Simulation summary

Calculations on Mg$_2$Pt$_3$Ta in P4/mmm with HSE06 yield an electronic DOS in a window of about ±0.2 eV centered on the Fermi energy of 0.330 states/eV per atom.
With WC, we obtain for ordered YTe$_{0.5}$S$_{0.5}$ in R3m an electronic DOS in a window of about ±0.2 eV centered on the Fermi energy of 0.189 states/eV per atom and a mean carrier speed at the Fermi energy of 3.120 10⁵ m/s.
Calculations on the (100) face of CsCuF$_3$ in P4/mbm (12.9 Å thick film) with PBEsol+D3 yield an electronic DOS in a window of about ±0.2 eV centered on the Fermi energy of 0.222 states/eV per atom, a degree of spin polarisation around E$_F$ of 0.49 % and a maximum local spin moment of 0.027 Bohr magnetons.
With r2SCAN+SOC, we obtain for InNY$_2$ in Cmcm an electronic DOS in a window of about ±0.2 eV centered on the Fermi energy of 0.674 states/eV per atom.
With r2SCAN+rVV10, we obtain for 3R-CaGe2 in R-3m an electronic DOS in a window of about ±0.2 eV centered on the Fermi energy of 0.160 states/eV per atom and a mean carrier speed at the Fermi energy of 4.432 10⁵ m/s.
Calculations on the (111) face of Ag$_2$BPd$_6$ in Fm$\bar{3}$m (13.9 Å thick film) with r2SCAN+SOC yield an electronic DOS in a window of about ±0.2 eV centered on the Fermi energy of 0.385 states/eV per atom.
Calculations on the (10$\bar{1}$0) face of As$_2$In$_3$P in P$\bar{3}$m1 (3.4 Å thick film) with PBEsol (remark: doubtful) yield an electronic DOS in a window of about ±0.2 eV centered on the Fermi energy of 0.455 states/eV per atom.
With HSE06, we obtain for the (100) face of CaGa$_3$Zn in I$\bar{4}$m2 (8.3 Å thick film) an electronic DOS in a window of about ±0.2 eV centered on the Fermi energy of 0.313 states/eV per atom.
Calculations on BRh$_2$Zn in Cmcm with PBEsol yield an electronic DOS in a window of about ±0.2 eV centered on the Fermi energy of 0.350 states/eV per atom, a G$_{VRH}$ of 89.04 GPa, a Young's modulus E in the Hill approximation of 236.6 GPa, a Poisson's ratio (Voigt–Reuss–Hill average) of 0.329, a longitudinal sound velocity v$_l$ (polycrystalline) of 5.896 km s⁻¹ and a speed of sound (shear waves, polycrystal) of 2.979 km s⁻¹.
With SG4, we obtain for the (0001) face of Ni$_6$Sc$_2$Si in P$\bar{3}$m1 (21.2 Å thick film) an electronic DOS in a window of about ±0.2 eV centered on the Fermi energy of 0.510 states/eV per atom.
Calculations on the (010) face of ordered MoP$_{1.5}$As$_{0.5}$ in Cm (7.9 Å thick film) with r2SCAN yield an electronic DOS in a window of about ±0.2 eV centered on the Fermi energy of 0.697 states/eV per atom.
With PBEsol, we obtain for TiNb2Mn3 in P4/mmm an electronic DOS in a window of about ±0.2 eV centered on the Fermi energy of 0.699 states/eV per atom, a degree of spin polarisation around E$_F$ of -10.01 %, a G$_{VRH}$ of 88.19 GPa, a Young's modulus E in the Hill approximation of 233.6 GPa, a C11 of 419.6 GPa and a C12 of 124.0 GPa.
With HSE06, we obtain for Cu$_8$Se in I4/mmm an electronic DOS in a window of about ±0.2 eV centered on the Fermi energy of 0.231 states/eV per atom.
Calculations on the (11$\bar{2}$0) face of InLaPdPt in R3m (9.2 Å thick film) with HSE06 yield an electronic DOS in a window of about ±0.2 eV centered on the Fermi energy of 0.508 states/eV per atom.
Calculations on rock-salt YSe in Fm-3m with WC yield an electronic DOS in a window of about ±0.2 eV centered on the Fermi energy of 0.492 states/eV per atom and a mean carrier speed at the Fermi energy of 8.491 10⁵ m/s.
With optB88-vdW, we obtain for an atomically thin sheet of S$_3$TaTeW in Cm (number of layers: 1) an electronic DOS in a window of about ±0.2 eV centered on the Fermi energy of 0.550 states/eV per atom.
With optB86b-vdW, we obtain for a (010) film of WSi2C3 (about 14 Å thick (on the ordered crystal's own axes), with Sn for the outermost C) an electronic DOS in a window of about ±0.2 eV centered on the Fermi energy of 0.355 states/eV per atom.
Calculations on AuCu2Zn in Pmm2 with rVV10 yield an electronic DOS in a window of about ±0.2 eV centered on the Fermi energy of 0.279 states/eV per atom and a mean carrier speed at the Fermi energy of 10.04 10⁵ m/s.
Calculations on an atomically thin sheet of ordered Zr$_{0.25}$Ti$_{0.75}$Te$_2$ in R$\bar{3}$m (number of layers: 1) with r2SCAN+D3(BJ) (remark: doubtful) yield an electronic DOS in a window of about ±0.2 eV centered on the Fermi energy of 0.291 states/eV per atom.
With LDA, we obtain for Co3GaAl2 in P4/mmm an electronic DOS in a window of about ±0.2 eV centered on the Fermi energy of 0.576 states/eV per atom.
With r2SCAN, we obtain for the (100) face of N$_4$NbZr$_4$ in I4/m (10.6 Å thick film) an electronic DOS in a window of about ±0.2 eV centered on the Fermi energy of 0.394 states/eV per atom.
With r2SCAN, we obtain for a film, in (11$\bar{2}$0) orientation, of AlAu$_6$Ba$_2$Mg (thickness t ≈ 10 Å (ordered-cell indices), Cu substitution at the outermost Au sites) an electronic DOS in a window of about ±0.2 eV centered on the Fermi energy of 0.423 states/eV per atom.
Calculations on the (001) surface of ScZrZn3 in Cmcm (8.5 Å film) with HSE06 yield an electronic DOS in a window of about ±0.2 eV centered on the Fermi energy of 1.010 states/eV per atom.
With rev-vdW-DF2, we obtain for tungsten diarsenide in Cmc2$_1$ an electronic DOS in a window of about ±0.2 eV centered on the Fermi energy of 0.211 states/eV per atom.